First-principles data

Calculations on the (001) surface plane of monoclinic Au9Mg2 [C2/m] (12.4 Å film) with WC (remark: doubtful: it includes the strain energy of another functional's geometry) yield a surface energy γ of 1.52 J m-2.

Calculations on monoclinic KC2N2Br [C2/m] with PET-MAD-S 1.6 (machine-learned potential) yield an atomic volume of 24.6 Å³ per atom.